Simulation summary

crystal & system & functional & remark & binding energy Eb of the carbon 1s level with respect to the Fermi energy after calibration to one experimental line [eV] \\
\hline
(110) surface of molybdenum with a 2×1 superstructure of oxygen in threefold hollows at half-monolayer coverage & C atom (bonded to 2 H, C and S) of intact adsorbed HexSH, θ = 0.89 nm⁻² & PBEsol ΔSCF on r2SCAN+rVV10 geometries & its lab check passed, but had no case like this; at best metastable, as a reacted form is lower & 285.15 \\